First-principles data

InN (F-43m) | PBEsol+D3 | shear modulus (Hill average) 50.81 GPa | Young's modulus (Hill average) 136.1 GPa | energy relative to the wurtzite structure 11.36 meV/atom | Poisson's ratio (Hill average) 0.339 | Vickers hardness (empirical estimate) 7.672 GPa | longitudinal speed of sound in a polycrystal 5.451 km/s [observed: InN (P63mc): Vickers hardness 11.2 GPa]
MnNi2Cu (Cmmm, #65) | MACE-MPA-0 (machine-learned potential) (remark: not the ground state) | shear modulus (Hill average) 71.30 GPa | Young's modulus (Hill average) 184.8 GPa | Poisson's ratio (Hill average) 0.296 | longitudinal speed of sound in a polycrystal 5.472 km/s | transverse speed of sound in a polycrystal 2.947 km/s | elastic Debye temperature 428.7 K
Sn2Si3CGe4 (R3m) | PET-MAD-S 1.6 (machine-learned potential) | shear modulus (Hill average) 30.43 GPa | Young's modulus (Hill average) 80.06 GPa | elastic constant C11 103.9 GPa | elastic constant C12 56.51 GPa | elastic constant C13 43.65 GPa | elastic constant C33 162.1 GPa
InAl2As3 (P3m1, #156) | PET-MAD-S 1.6 (machine-learned potential) | shear modulus (Hill average) 33.72 GPa | Young's modulus (Hill average) 85.95 GPa | elastic constant C11 113.9 GPa | elastic constant C12 41.06 GPa | elastic constant C13 33.86 GPa | elastic constant C33 126.2 GPa
Hg5S3SeTe (R3m, #160) | Stillinger-Weber (force field) | shear modulus (Hill average) 18.97 GPa | Young's modulus (Hill average) 51.26 GPa | elastic constant C11 82.75 GPa | elastic constant C12 44.60 GPa | elastic constant C13 42.93 GPa | elastic constant C33 91.47 GPa
1T-zirconium diselenide (P-3m1, #164), in the SnSe2 lattice | PBE+D3(BJ) | shear modulus (Hill average) 23.97 GPa | Young's modulus (Hill average) 56.78 GPa | elastic constant C11 97.54 GPa | elastic constant C12 15.38 GPa | elastic constant C13 7.27 GPa
Ta2NbC3 (Amm2, #38) | SevenNet-0 (machine-learned potential) | shear modulus (Hill average) 108.8 GPa | Young's modulus (Hill average) 287.1 GPa | Poisson's ratio (Hill average) 0.319 | longitudinal speed of sound in a polycrystal 5.945 km/s | transverse speed of sound in a polycrystal 3.063 km/s | elastic Debye temperature 449.6 K
HgSiN2 (R3m, #160) | PET-OMAD-S (machine-learned potential) | shear modulus (Hill average) 57.34 GPa | Young's modulus (Hill average) 153.5 GPa | elastic constant C11 225.1 GPa | elastic constant C12 107.6 GPa | elastic constant C13 105.5 GPa | elastic constant C33 372.1 GPa
Sn2GeS3 (P-3m1, #164) | PET-OMAD-S (machine-learned potential) | shear modulus (Hill average) 28.91 GPa | Young's modulus (Hill average) 75.20 GPa | elastic constant C11 98.95 GPa | elastic constant C12 32.36 GPa | elastic constant C13 54.00 GPa | elastic constant C33 87.89 GPa
CsRbHfCl6 (F-43m, #216) | PBE | shear modulus (Hill average) 4.62 GPa | Young's modulus (Hill average) 11.86 GPa | elastic constant C11 14.20 GPa | elastic constant C12 6.59 GPa | elastic constant C44 5.26 GPa
NaKTaNbO6 (R3, #146) | MACE-MPA-0 (machine-learned potential) | shear modulus (Hill average) 35.02 GPa | Young's modulus (Hill average) 89.03 GPa | elastic constant C11 183.1 GPa | elastic constant C12 83.78 GPa | elastic constant C13 17.26 GPa | elastic constant C33 72.32 GPa
BeHgZn2S4 (P3m1) | MACE-MPA-0 (machine-learned potential) | shear modulus (Hill average) 28.43 GPa | Young's modulus (Hill average) 74.88 GPa | elastic constant C11 101.7 GPa | elastic constant C12 51.27 GPa | elastic constant C13 40.36 GPa | elastic constant C33 150.5 GPa
Rb6O2ClI (P4/mmm, #123) | MACE-MPA-0 (machine-learned potential) | shear modulus (Hill average) 11.39 GPa | Young's modulus (Hill average) 28.57 GPa | elastic constant C11 36.77 GPa | elastic constant C12 10.57 GPa | elastic constant C13 10.17 GPa | elastic constant C33 38.95 GPa
SrHf2W2S6 (P4/mmm, #123) | PET-OMAD-S (machine-learned potential) | shear modulus (Hill average) 43.23 GPa | Young's modulus (Hill average) 113.6 GPa | elastic constant C11 272.5 GPa | elastic constant C12 36.39 GPa | elastic constant C13 51.44 GPa | elastic constant C33 134.7 GPa
FeCoPd2 (I-4m2, #119) | EAM (force field) | shear modulus (Hill average) 53.57 GPa | Young's modulus (Hill average) 146.8 GPa | elastic constant C11 222.7 GPa | elastic constant C12 176.8 GPa | elastic constant C13 168.4 GPa | elastic constant C33 227.8 GPa
InGa7Sb8 (P3m1, #156) | PET-MAD-S 1.6+D3(BJ) (machine-learned potential) | shear modulus (Hill average) 28.75 GPa | Young's modulus (Hill average) 72.38 GPa | elastic constant C11 91.96 GPa | elastic constant C12 33.24 GPa | elastic constant C13 22.61 GPa | elastic constant C33 109.4 GPa